{"formula": "SnSiO4", "sg": "Pc", "case": "+3% uniaxial deformation along [010]", "xc": "GGA-PBEsol", "longest Sn–neighbour distance in the first coordination sphere [Å]": 1.946, "mean lateral strain ε_lat [%]": -0.511}
{"formula": "SnSiGe2", "sg": "Cm", "case": "+1% uniaxial deformation along [100]", "xc": "LDA", "longest Sn–neighbour distance in the first coordination sphere [Å]": 2.632, "mean lateral strain ε_lat [%]": -0.198}
{"formula": "Ge3Sn", "sg": "P21/m", "case": "-0.8% biaxial strain in the (001) plane", "xc": "r²SCAN", "longest Sn–neighbour distance in the first coordination sphere [Å]": 2.718, "(001) out-of-plane strain [%]": 0.422}
{"formula": "AuSn8Sb", "sg": "C222", "case": "under biaxial strain of +3% in the (100) plane", "xc": "GGA-PBE", "longest Sn–neighbour distance in the first coordination sphere [Å]": 3.430, "(100) out-of-plane strain [%]": -3.155}
{"formula": "Ni3Sn2Bi2", "sg": "C2/m", "case": "under biaxial strain of -1.5% in the (001) plane", "xc": "GGA-PBEsol", "longest Sn–neighbour distance in the first coordination sphere [Å]": 2.809, "(001) out-of-plane strain [%]": 1.593}
{"formula": "SnS (tin monosulfide)", "sg": "Pnma", "xc": "GGA-PBEsol", "longest Sn–neighbour distance in the first coordination sphere [Å]": 2.676}
{"formula": "Sn2CSi5", "sg": "Cmm2", "case": "at p = 1 GPa", "xc": "r²SCAN", "longest Sn–neighbour distance in the first coordination sphere [Å]": 2.537, "volume change [%]": -1.077}
{"formula": "Lu4CoSn8", "sg": "Pmm2", "case": "under biaxial strain of +0.5% in the (001) plane", "xc": "r²SCAN", "longest Sn–neighbour distance in the first coordination sphere [Å]": 3.713, "(001) out-of-plane strain [%]": -0.496}
{"formula": "SnGeSiN4", "sg": "P21/m", "case": "under biaxial strain of -3% in the (001) plane", "xc": "LDA", "longest Sn–neighbour distance in the first coordination sphere [Å]": 2.019, "(001) out-of-plane strain [%]": 2.600}
{"formula": "SnSiGeO6", "sg": "P1", "xc": "GGA-PBEsol", "longest Sn–neighbour distance in the first coordination sphere [Å]": 1.949}
{"formula": "BaSnN2C2S2Cl2", "sg": "Pm", "case": "under biaxial strain of +0.8% in the (001) plane", "xc": "GGA-PBEsol", "longest Sn–neighbour distance in the first coordination sphere [Å]": 2.966, "(001) out-of-plane strain [%]": -1.180}
{"formula": "Si2GeSn", "sg": "Pmm2", "case": "+1% uniaxial deformation along [001]", "xc": "GGA-PBEsol", "longest Sn–neighbour distance in the first coordination sphere [Å]": 2.601, "mean lateral strain ε_lat [%]": -0.296}
{"formula": "GePb3C3Sn", "sg": "Pmm2", "case": "-1.5% uniaxial strain along [100]", "xc": "r²SCAN", "longest Sn–neighbour distance in the first coordination sphere [Å]": 2.236, "mean lateral strain ε_lat [%]": 0.410}